intermetallic Ba$_3$LaAg$_4$ (P4/mmm, #123), neutral La self-interstitial, simulation box of 32 atoms by r2SCAN meta-GGA → maximum host-atom displacement 1.284 Å
CaMgIn (I4/mmm) by r2SCAN meta-GGA → density of states within about 0.4 eV of the Fermi energy 0.572 states/eV per atom
Sc$_6$Te$_4$S (C2/m, #12) by PET-OMat-S (machine-learned potential) → elastic-constant Debye temperature T$_D$ 272.9 K
Sc2AlSi2 (P4/mbm), (100) surface, 9.8 Å film by BLYP (remark: doubtful) → density of states within about 0.2 eV of the Fermi energy 0.632 states/eV per atom
intermetallic Cu$_4$Zn$_3$Al$_2$(10$\bar{1}$0) surface (P$\bar{3}$m1, #164), 10.8 Å thick film by DFT (PBEsol) → work function 4.54 eV
intermetallic Ta$_2$W, (001)-cut slab, ~10 Å thick by r2SCAN meta-GGA → work function 4.00 eV
WSi2C3 (P3m1), neutral C vacancy (next to 4 Si), 24-atom cell, from the pure elements by DFT (PBEsol) → E$_{form}$ 1.83 eV
hafnium titanium silicide (Hf$_3$Ti$_3$Si$_4$) (Amm2, #38) by r2SCAN meta-GGA → calculated E$_g$ 0.00 eV
Si$_6$Ge$_5$Sn (P$\bar{4}$m2, #115), neutral interstitial H, simulation box of 24 atoms by HSE06 hybrid DFT → calculated E$_{LUMO}$ − E$_{HOMO}$ 0.000 eV
W2Pt6CuAg3 (I4mm) by DFT-LDA → calculated E$_g$ 0.00 eV
Hf2PtS3Se3, sheet by MS1 → conduction band minimum below the vacuum level 4.67 eV
In2SiS3 (P-1) by MS0 (remark: doubtful: it includes the strain energy of another functional's geometry) → ΔE$_f$ -0.45 eV atom⁻¹
NbAgSe3 (100) surface (Cmcm), 6.9-Å-thick slab by GAM → ionisation energy 5.25 eV
intermetallic Sr$_5$Pd$_2$Ag (Fmmm, #69), neutral vacancy on the Sr sublattice (4-fold site), 32-atom supercell, referenced to the pure elements by r2SCAN meta-GGA → E$_{form}$ 0.62 eV
mercury zinc sulfide (HgZn$_2$S$_3$) (R3m, #160) by DFT (PBEsol) → ΔE$_f$ -0.59 eV atom⁻¹
FeAs4 (C2/m), Se substituting for As (next to 3 As and 1 Fe), 1 in 24 by HSE06 hybrid DFT → ΔE$_{sub}$ 1.05 eV